Calculated properties

## As10Te3 (space group R-3m), neutral As interstitial, 52-atom cell, As-rich
optB88-vdW results
remark: doubtful: it includes the strain energy of another functional's geometry
formation energy E_f: 2.69 eV

## epsilon-FeSi (space group P213), Na at the Fe position (NaFe), 1/16 substitution
r²SCAN results
length of lattice vector a: 4.471 Å
avg. dopant–NN distance (13 neighbors): 2.628 Å